Si3C (P-4m2, No. 115), neutral C vacancy, 32-atom supercell, Si-rich conditions | GGA-PBE | defect formation energy: 2.12 eV
Al2ScN3 (Immm, No. 71), neutral Al vacancy, 30-site supercell, all Δμ = 0 relative to the elemental phases | GGA-PBEsol (remark: doubtful) | defect formation energy: 7.54 eV